Calculated properties

## HfTiN(010) surface in #65, film thickness 14.9 Å
PBEsol results
density of states within about 0.2 eV of the Fermi level: 0.758 states/eV per atom

## cubic Sc3In(111) surface, film thickness 5.2 Å
PBEsol results
density of states within about 0.2 eV of the Fermi level: 1.704 states/eV per atom

## ordered Ta0.5Nb0.5N(11-20) surface in #187, film thickness 8.9 Å
PBE results
density of states within about 0.2 eV of the Fermi level: 0.358 states/eV per atom

## Ta2NbCN2(010) surface in #38, film thickness 13.7 Å
LDA results
density of states within about 0.2 eV of the Fermi level: 0.419 states/eV per atom

## CoPtAl2(110) surface in #123, film thickness 6.4 Å
PBE results
density of states within about 0.2 eV of the Fermi level: 0.474 states/eV per atom
spin polarisation near the Fermi level: -4.31 %
largest spin moment on one atom: 0.332 μB

## IrNiSi2 in Pmn21, (100) surface, 3.5 Å film
LDA results
density of states within about 0.2 eV of the Fermi level: 0.699 states/eV per atom

## Au in Fm-3m
PBE results
density of states within about 0.2 eV of the Fermi level: 0.278 states/eV per atom
mean Fermi velocity: 13.56 10⁵ m/s

## HfPtSi2 in Pmc21, (010) surface, 6.8 Å film
PBE results
density of states within about 0.2 eV of the Fermi level: 0.677 states/eV per atom

## niobium disulfide(001) surface in #141, film thickness 11.9 Å
RPBE results
remark: doubtful
density of states within about 0.2 eV of the Fermi level: 0.381 states/eV per atom

## WMo5(100) surface in #12, film thickness 15.4 Å
r2SCAN results
density of states within about 0.2 eV of the Fermi level: 0.596 states/eV per atom

## TaB in Fm-3m, (001) surface, 13.8 Å film
PBEsol results
density of states within about 0.2 eV of the Fermi level: 0.175 states/eV per atom

## Mo3Ge2Si4 in #12
PBE results
remark: doubtful
density of states within about 0.2 eV of the Fermi level: 0.110 states/eV per atom

## Nb2CN(11-20) surface in #166, film thickness 6.3 Å
PBEsol results
density of states within about 0.2 eV of the Fermi level: 0.606 states/eV per atom

## Ni2MnGa, (100) thin film, ~8 Å slab cut parallel to {110} of the tetragonal parent structure, with Re occupying the outermost Mn sites
r2SCAN results
density of states within about 0.2 eV of the Fermi level: 0.674 states/eV per atom
spin polarisation near the Fermi level: -0.27 %
largest spin moment on one atom: 3.579 μB

## NbWGe2Si2 in #38
PBEsol results
density of states within about 0.2 eV of the Fermi level: 0.282 states/eV per atom

## half-Heusler MgPtSb(110) surface, film thickness 11.2 Å
PBE results
density of states within about 0.2 eV of the Fermi level: 0.407 states/eV per atom

## PtTe in P63/mmc, (10-10) surface, 14.6 Å film
PBEsol results
density of states within about 0.2 eV of the Fermi level: 0.545 states/eV per atom

## tantalum nitride(10-10) surface in #194, film thickness 5.1 Å
PBE results
density of states within about 0.2 eV of the Fermi level: 0.613 states/eV per atom

## GeBi2I2 in R-3m
LDA results
remark: doubtful
density of states within about 0.2 eV of the Fermi level: 0.038 states/eV per atom

## CoPt, (001) thin film, approximately 9 Å thick, {311} in cubic notation, with iridium replacing the outermost platinum
PBEsol results
density of states within about 0.2 eV of the Fermi level: 1.421 states/eV per atom
spin polarisation near the Fermi level: -33.26 %
largest spin moment on one atom: 1.783 μB

## titanium aluminide(10-10) surface in #164, film thickness 10.2 Å
PBEsol results
density of states within about 0.2 eV of the Fermi level: 1.019 states/eV per atom

## AgMg3(0001) surface in #194, film thickness 12.2 Å
LDA (VWN) results
remark: doubtful
density of states within about 0.2 eV of the Fermi level: 0.409 states/eV per atom

## RuPd2NiGe2 in #115
PBE results
density of states within about 0.2 eV of the Fermi level: 0.789 states/eV per atom

## TaSi2, (0001) film, about 9 Å thick, with Nb for the outermost Ta
PBEsol results
density of states within about 0.2 eV of the Fermi level: 0.727 states/eV per atom